cubic YRhSb in F-43m was studied in N12, where its B0 equals 107 GPa.
Within HSE06, an Y substitutional on Zr (Y_Zr) in hexagonal Hf6Zr2Mn in P-62m (1/6 substitution) is found to have a N(E) within ~0.4 eV of EF of 0.891 states/eV per atom.
Within HISS, the (010) surface plane of orthorhombic CuSbS in Pnma (7.9 Å thin film) is found to have a WF of 5.0 eV.
Within r2SCAN, a neutral Pd-site vacancy (V_Pd) (next to 2 Mg, 8 Pd and 2 Pt) in triclinic Mg2Pt3Pd8 in P-1 (calculated in a cell of 26 atoms) is found to have a N(E) within ~0.4 eV of EF of 0.972 states/eV per atom.